First-principles data

crystal; space group; method; cell volume per atom [A^3/atom]
Ti₃Si; Fm3̄m; DFT (LDA); 14.5